First-principles data

crystal & symmetry & method & mean distance from Ru to its 4 nearest neighbours [Å] & mean distance from Rh to its 4 nearest neighbours [Å] \\
\hline
monoclinic La2Ru3RhSi2P2 & C2, No. 5 & r²SCAN & 2.361 & 2.395 \\